Calculations on ZrNbN₂ (space group P6̄m2) with PET-OMat-S (machine-learned potential) (remark: without LO-TO splitting) yield a highest-frequency Γ mode without LO–TO splitting of 632 1/cm.